## WMo2S6 (Cm), neutral Mo vacancy (site 2 of 2), 27-atom cell
PBE results
remark: doubtful: the moment doesn't fit the electron count, so bands are partly filled on this k-mesh
cell spin magnetic moment: 0.508 μ_B
largest local spin magnetic moment μ_spin: 0.062 μ_B

## titanium monosulphide(11-20) slab (P-6m2), 9.7 Å film
LDA results
mean density of states in a window of roughly ±0.2 eV centred on E_F: 0.947 states/eV per atom

## SnGe2SSe2(11-20) slab (P3m1), 7.9 Å film
HSE03 results
calculated bandgap energy: 1.13 eV

## RuBiO3 (R3c), Cd incorporated on the Bi sublattice, 1 in 6
PBE results
lattice parameter a: 5.735 Å
c-axis lattice parameter: 12.96 Å
average distance from the dopant site to its 6 nearest neighbors: 2.513 Å
volumetric strain based on volume per atom: -0.409 %

## ordered Ga0.5Al0.5As(11-20) slab (P3m1), 10.0 Å film
HSE06@PBE results
calculated bandgap energy: 1.91 eV

## InMg5(10-10) slab (P-62m), 19.2 Å film
PET-OMat-S (machine-learned potential) results
surface energy γ: 0.66 J/m2

## Al8P3As5 (Pm), neutral As vacancy (site 2 of 5), 32-atom cell
r²SCAN results
remark: doubtful: the moment doesn't fit the electron count, so bands are partly filled on this k-mesh
cell spin magnetic moment: 0.890 μ_B
largest local spin magnetic moment μ_spin: 0.078 μ_B

## Zn2ScTe3H(11-20) slab (P-6m2), 9.7 Å film
SevenNet-l3i5 (machine-learned potential) results
surface energy γ: -0.08 J/m2

## rocksalt zinc monoxide(110) slab (Fm-3m), 7.7 Å film
PBE results
surface energy γ: 1.43 J/m2

## Ba2LaCu2TaO8 (P4/mmm), neutral Ba vacancy, 28-atom cell
r²SCAN results
mean density of states in a window of roughly ±0.4 eV centred on E_F: 0.339 states/eV per atom

## Al3ScC3 (P63/mmc), neutral O interstitial, 42-atom cell, from the pure elements
AM05 results
remark: doubtful: it includes the strain energy of another functional's geometry
E_form: 0.76 eV

## PtSnSSe3 (C2/m), 2D sheet, 2 layers
rev-vdW-DF2 results
average nearest-neighbor distance: 2.513 Å
thickness between the outermost atoms: 8.910 Å
average layer-to-layer distance: 5.778 Å

## SnGe3Te4 (R3m)
PET-OMAD-S (machine-learned potential) results
V/N: 27.6 Å³ per atom

## SnRbCsCl6 (F-43m)
PBEsol results
D_calc: 3.408 g/cc
average nearest-neighbor distance: 2.712 Å
lattice parameter a: 10.23 Å
avg. distance from Rb to its 12 NNs: 3.620 Å
avg. distance from Cs to its 12 NNs: 3.620 Å

## delta-WN (P-6m2), (11-20) surface, 5.7 Å film
PBE results
electronic density of states at the Fermi level N(E_F): 0.281 states/eV per atom

## SrAs2O6 (P-31m), Ge incorporated on the As sublattice, 1 in 6
PBEsol results
lattice parameter a: 4.918 Å
c-axis lattice parameter: 5.433 Å
average distance from the dopant site to its 6 nearest neighbors: 1.906 Å
volumetric strain based on volume per atom: 0.573 %

## zinc-blende BeSe (F-43m), neutral Li interstitial, 54-atom cell, Se-rich
PET-OMat-S (machine-learned potential) results
E_form: 0.27 eV

## SnPbMg2Li4 (R-3m), neutral Sn monovacancy, 32-atom cell
PBE results
average nearest-neighbor outward relaxation at the defect site: -0.044 Å
maximum host-atom displacement: 0.117 Å

## SnPtSe4 (P-3m1), Ga substituting for Sn, 1 in 4
rVV10 results
ΔE_sub: -0.04 eV

## SnGaAg5Cu (Amm2)
PET-OMat-S (machine-learned potential) results
ΔE_f: 0.02 eV atom⁻¹

## NiPdAs (P31m), neutral Pd monovacancy, 27-atom cell, from the pure elements
r²SCAN results
remark: doubtful: it includes the strain energy of another functional's geometry
E_form: 0.43 eV

## Hf2CuAl3 (Cm), neutral Al vacancy (next to 2 Al and 1 Cu), 36-atom cell
PBEsol results
average nearest-neighbor outward relaxation at the defect site: -0.174 Å
maximum host-atom displacement: 0.202 Å

## TaBaNO2 (P4/mmm)
PBEsol results
V/N: 13.7 Å³ per atom

## ordered Bi2Se1.5S1.5 (P2/m)
LDA results
ΔE_f: -0.40 eV atom⁻¹